Calculated properties

r2SCAN+U predicts that CrP2O6 in C2/c has a conduction-band density-of-states effective mass of 2.2 m0, an effective density of states for electrons at T = 300 K of 8.2e+19 per cm³, an energy separation to the next conduction band of the same spin of 0.45 eV, an exchange splitting between the conduction band minima of the two spin channels of 0.11 eV, an effective mass of a hole (m*h) of 29 m0 and a DOS effective mass m*_DOS (holes) of 8.5 m0.

r2SCAN meta-GGA predicts that NiPdSi2 in P21/m has a bulk resistivity times mean free path along the axis where the product is largest of 15.2 ×10⁻¹⁶ Ω m².

r2SCAN meta-GGA predicts that Cu2MgSe2 in Pnnm has a minimum Cu–Se interatomic distance of 2.44 Å and a minimum Cu–Mg interatomic distance of 2.66 Å.

r2SCAN meta-GGA gives TaCrP in P4/nmm a net spin moment of 0.00 Bohr magnetons per atom.

r2SCAN meta-GGA gives Ni4Pd2Pt3 in C2/m a V/N of 13.4 Å^3/atom.

r2SCAN+rVV10 predicts that C4H4AgF4N2NbO in Cmce has a distance to the convex hull of 202 meV per atom, a cohesive energy per atom of 5.02 eV/atom and a theoretical density of 3.08 g/cc.

r2SCAN+rVV10 predicts that Ba2AuP in R3m has an E_f of -0.99 eV/atom.

r2SCAN meta-GGA gives ScCo2As2 in P4/nmm a mean atoms-in-molecules (AIM) charge on Sc of 1.62 e, a mean atoms-in-molecules (AIM) charge on Co of -0.21 e and a mean atoms-in-molecules (AIM) charge on As of -0.61 e.

r2SCAN meta-GGA gives Mg2Zn3Al2 in C2/m a mean atoms-in-molecules (AIM) charge on Mg of 1.54 e, a mean atoms-in-molecules (AIM) charge on Zn of -0.71 e and a mean atoms-in-molecules (AIM) charge on Al of -0.47 e.

r2SCAN meta-GGA predicts that YMo2Ga2 in I4/mmm has an E_f of -0.36 eV/atom.

HSE06 hybrid DFT gives C7H16N2O9 in P21212 a calculated band gap of 5.15 eV.

r2SCAN+rVV10 gives PtPS4 in P-1 a mean atoms-in-molecules (AIM) charge on Pt of 0.38 e, a mean atoms-in-molecules (AIM) charge on P of 1.54 e and a mean atoms-in-molecules (AIM) charge on S of -0.48 e.

r2SCAN meta-GGA predicts that Sc5Sb4Se in Immm has a N_3d(EF) of Sc in states/(eV·Sc atom) of 0.43, a N_5s(EF) of Sb in states/(eV·Sb atom) of 0.002, a N_5p(EF) of Sb in states/(eV·Sb atom) of 0.075 and a N_4p(EF) of Se in states/(eV·Se atom) of 0.033.

r2SCAN+U predicts that CoSc2TiO6 in R3 has a Co 3d electron count per atom (filled states) of 7.2, a mean energy of the filled cobalt 3d states measured from the valence band edge of -2.42 eV, a Sc 3d electron count per atom (filled states) of 1.2, a mean energy of the filled scandium 3d states measured from the valence band edge of -3.23 eV, a Ti 3d electron count per atom (filled states) of 1.9 and a mean energy of the filled titanium 3d states measured from the valence band edge of -3.52 eV.

r2SCAN + spin-orbit coupling gives RbZnBrCl2 in P21/m a VB spin splitting of 0.00 meV, a valence-band spin-splitting constant of 0.00 eV Å, a spin splitting of the conduction band of 0.00 meV and a coefficient α of the linear-in-k spin splitting in the conduction band of 0.00 eV Å.

r2SCAN meta-GGA gives Ti8PtCu3 in P4/mmm a V/N of 15.4 Å^3/atom.

r2SCAN meta-GGA predicts that Ta6FeGa2 in P-62m has an imaginary dielectric function ε2 (interband only) at 3 eV of 16 and an imaginary dielectric function ε2 (interband only) at 5 eV of 13.

r2SCAN meta-GGA gives U2Os3Si5 in C2/c a mean atoms-in-molecules (AIM) charge on U of 1.62 e, a mean atoms-in-molecules (AIM) charge on Os of -1.61 e and a mean atoms-in-molecules (AIM) charge on Si of 0.32 e.

r2SCAN+rVV10 gives BaAg2SnAs in I4mm a N_5d(EF) of Ba in states/(eV·Ba atom) of 0.24, a N_4d(EF) of Ag in states/(eV·Ag atom) of 0.055, a N_5s(EF) of Sn in states/(eV·Sn atom) of 0.029, a N_5p(EF) of Sn in states/(eV·Sn atom) of 0.54, a N_4s(EF) of As in states/(eV·As atom) of 0.023 and a N_4p(EF) of As in states/(eV·As atom) of 0.20.

HSE06 hybrid DFT gives Sr3Mn2ZrO9 in P-3m1 a magnitude of the largest Mn magnetic moment within atomic spheres of 2.56 μ_B.

r2SCAN+rVV10 shifted to the HSE06 gap predicts that C6H4Cl2N2Ni in Pnma has an optical absorption edge at 1 μm⁻¹ (direct transitions only) of 4.12 eV, a calculated absorption onset relative to the band gap of 0.55 eV, an optical absorption edge at 10 μm⁻¹ (direct transitions only) of 4.72 eV, a direct absorption coefficient at 589 nm of 0.00 per μm and a photovoltaic efficiency limit of a 0.5 μm film from direct optical transitions of 0.0 %.

r2SCAN+rVV10 gives Np-237 Mossbauer data on Rb2AgNp3S8 in P1 a mean isomer shift δ with respect to NpAl2 of -8 mm/s.

r2SCAN meta-GGA gives Y4GeTeS2 in P2/m a stiffness matrix element C46 of 20.6 GPa.

r2SCAN meta-GGA predicts that La2Co2In in Cmmm has a stiffness matrix element C44 of 26.9 GPa, a stiffness matrix element C55 of 34.9 GPa and a stiffness matrix element C66 of 39.3 GPa.